Computed values

- zinc-blende gallium phosphide (F-43m, cubic), phosphorus-on-gallium antisite defect, charge 0, C3v symmetry, local vibrational mode: the 2nd highest of 3, mostly of atoms other than the defect's P, 2-fold degenerate, in a phonon gap: HSE06 at r2SCAN's lattice (remark: its lab check passed, but had no case like this) harmonic frequency calculated in the 64-atom host supercell with one k-point 322 cm^-1
- OH-terminated Si(111) (one OH per top Si) with 5.2 OH per nm² replaced by F, removal of one surface atom as SiF(g), lateral cell area of 1.15 nm²: r2SCAN+rVV10 (remark: not checked against measurements; an upper bound) removal energy at the easiest site found, with any ligands taken from the surface 6.12 eV
- zinc-blende gallium arsenide (F-43m, cubic), platinum at an interstitial site, charge 0, atom: As with 4 Ga at 2.43 to 2.63 Å and 1 Pt at 2.51 Å, 2.5 Å from the defect: r2SCAN ΔSCF (remark: such values missed their lab check; one k-point can split like atoms by about 0.3 eV) ΔBE(As 3d) vs. defect-free bulk -0.14 eV, initial-state contribution to the As 3d core-level shift relative to the perfect crystal -0.02 eV, final-state contribution to the As 3d core-level shift relative to the perfect crystal -0.12 eV
- reaction Ni(iPr-dad)2* → Ni(iPr-dad)* + iPr-dad* on Ni/Si-terminated NiSi(111) precovered with 7.8 Ni per nm², 1.54 nm² cell, iPr-dad: 1,4-diisopropyl-1,4-diazabutadiene: rev-vdW-DF2 (remark: this method missed its lab check on clean surfaces' barriers; the clean surface's value is doubtful; DFT didn't follow the whole path; it binds differently on the clean surface) transition-state energy relative to that on the clean surface, both referenced to the gas phase -0.26 eV
- MgO (Fm-3m), Ti on Mg's site, charge +1, 1 unpaired electron, no free-carrier scattering, 1e20 defects/cm³: r2SCAN + T-matrix and Boltzmann transport (remark: this method missed its lab check on dopants that give free carriers; the defect's scattering is probably a little low; leaves out scattering by the defect's spin or reorientation) average phonon-defect scattering rate at 2 THz 0.13 ns⁻¹, average phonon-defect scattering rate at 3 THz 0.55 ns⁻¹, average phonon-defect scattering rate at 4 THz 1.7 ns⁻¹, average phonon-defect scattering rate at 6 THz 26 ns⁻¹, average phonon-defect scattering rate at 8 THz 57 ns⁻¹, average phonon-defect scattering rate at 12 THz 110 ns⁻¹
- hafnium silicate (I41/amd, tetragonal), yttrium at the hafnium position complexed with yttrium at the hafnium position, charge 0, spin 1, about C2h symmetry, nucleus: O with 1 Si at 1.59 Å, 1 Hf at 2.10 Å and 1 Y at 2.36 Å, 2.49 Å from the atom with the most spin, mean of 2 alike: HSE ¹⁷O isotropic hyperfine coupling constant -0.15 MHz, anisotropic ¹⁷O hyperfine coupling constant b (A∥ = a + 2b) -2.01 MHz, nuclear quadrupole coupling constant of ¹⁷O -3.13 MHz, EFG asymmetry parameter η 0.03, spin density integrated over the atom's Voronoi cell 0.023 electrons, p-orbital spin population in the atom's PAW sphere 0.021 electrons
- amorphous In-Ga-Zn oxide (In:Ga:Zn = 1:1:2), O atom (bonded to 1 In and 3 Zn; 2.56 Å from the defect) at an O vacancy with one H 2.1 Å away (charge -1; as H on metal; the missing O was bonded to 1 Ga and 3 Zn; the metals nearest to the vacant site are Ga at 1.5 Å, Zn at 1.7 Å, Zn at 1.8 Å, Zn at 2.0 Å and Zn at 3.3 Å): LAK on r2SCAN geometries (remark: such values missed their lab check; a learned potential made the glass; it may ionize in a larger cell; metals trap two of the electrons, and in HSE06 such forms are almost never as stable as charge +1) C_Q (e²qQ/h) of ¹⁷O -2.15 MHz
- solid Re(C5H4NO)(CO)4 (C5H4NO has SMILES [O-]C=C1C=CC=N1), molecular crystal, SG P21/c, 4 f.u./primitive cell: rev-vdW-DF2 mass density 2.558 g/cm3, length of the crystallographic unique axis 10.639 Å, lowest optical phonon frequency at Γ 21 cm^-1
- polar orthorhombic (Pca21) HfO2 with Nd on 6.25% of the cation sites and compensating vacancies on 1.56% of the O sites, (001) film at -2% biaxial strain, one quasi-random Hf30Nd2O63 cell, uniform polarization reversal through the tetragonal structure: r2SCAN+rVV10 (remark: the tetragonal structure is distorted) average relative displacement of anions and cations on polarization reversal 0.554 Å, path-averaged Z* per anion -2.02 e
- amorphous oxide with a metal composition of In:Ga:Zn = 3:2:1, Ga atom (bonded to 4 O; 2.64 Å from the defect) at interstitial H (charge -1; as a hydroxyl; nearest metals Ga at 2.6 Å, Ga at 2.6 Å, In at 2.6 Å, Ga at 2.6 Å and In at 2.7 Å): LAK on r2SCAN geometries (remark: such values missed their lab check; a learned potential made the glass; it may ionize in a larger cell; metals trap two of the electrons, and in HSE06 such forms are almost never as stable as charge +1) ⁷¹Ga quadrupole coupling C_Q (eQV_zz/h) -23.3 MHz
- gas-phase dissociation Te(NH2)(OtBu)⁺ → Te(NH2) + OtBu⁺ (rearranged): ωB97M-V//ωB97X-D3(BJ) (remark: not checked against measurements) dissociation energy at 0 K 0.58 eV
- antiferrodistortive STO, hydrogen at an interstitial site complexed with a titanium vacancy, charge -3, C1 but nearly Cs symmetry, local vibrational mode: the only one, mainly a stretch of O-H: r²SCAN (remark: the perfect host has unstable modes in r2SCAN) 1D anharmonic fundamental frequency along this mode 3430 cm^-1, first overtone ν02 (anharmonic) 6671 cm^-1, anharmonic v = 0 → 1 transition wavenumber on deuteration (H → D) 2534 cm^-1, anharmonic isotopic frequency ratio ν_H/νD 1.354, relative anharmonic shift from the harmonic wavenumber -5.0 %
- monoclinic gallium(III) oxide, oxygen self-interstitial complexed with aluminum at the gallium position, charge 0, at a 6-fold site of Ga and a 3-fold site of O, C1 symmetry, atom: the defect's Al, with 6 O as neighbours: r²SCAN largest eigenvalue of the on-site force-constant matrix (all other atoms held fixed) 25.4 eV/Å², second-largest eigenvalue of the single-atom Hessian (all other atoms frozen) 18.2 eV/Å², minimum principal value of the onsite force-constant tensor Φii (all other atoms clamped) 15.2 eV/Å²
- breakdown of CH3CH(CH3)NC(C)NCH(CH3)CH3 already adsorbed on Co/Si-terminated CoSi2(110) into CH3CH(CH3)NCC* and CH3CH(CH3)N*: RPBE//rev-vdW-DF2 activation energy from the adsorbed reactant 0.68 eV
- Al (Fm-3m), Co on Al's site: RPBE on r2SCAN geometries (remark: not checked against measurements) heat of solution of Co from bulk cobalt -0.64 eV
- m-HfO2(001), aminated, with bridging NH2 and bridging OH densities of 3.8 and 3.8 per nm² respectively, band of the Hf-O stretch of O bonded to Hf and Mo (mixed with the skeletal bend at Mo bonded to Cl, N and four O; the lower in wavenumber of 2 such; one mode per cell) at the reacting site after the step N-H* + MoO2Cl2 → N-MoO2Cl* + HCl, lateral cell size 1.1 nm²: GGA-PBEsol (remark: not checked against measurements; the product may have lower forms; less sure, as it couples to atoms that were held) IR intensity per cell with the field normal to the surface 1.7 km/mol